Task: estimate the r2SCAN+U shifted to the HSE06 gap result for Ca2VO4 (#14).
Answer: direct absorption onset at α = 1 μm⁻¹ 2.89 eV, computed excess of the optical onset over the energy gap 0.08 eV, direct absorption onset at α = 10 μm⁻¹ 5.87 eV, α_direct at λ = 589 nm 0.00 per μm and limiting efficiency of a 0.5-micrometre-thick solar cell based on the direct absorption spectrum 3.9 %

Task: estimate the DFT-r2SCAN result for AgZnAl2 (#166).
Answer: elastic constant C11 122 GPa, elastic constant C12 76.4 GPa, elastic constant C13 70.2 GPa, elastic constant C33 186 GPa, elastic constant C44 52.8 GPa and elastic constant C14 -7.1 GPa

Task: estimate the DFT-r2SCAN result for ZrCoAl3 (#62).
Answer: avg. Im ε_inter for λ from 800 to 2500 nm 28

Task: estimate the DFT-r2SCAN result for La7Rh5 (C2/m).
Answer: volume-normalised absorption cross-section of a small spherical particle in water over 400–700 nm 14 μm²/μm³ and volume-normalised absorption cross-section of a small spherical particle in water over 700–1350 nm 5.6 μm²/μm³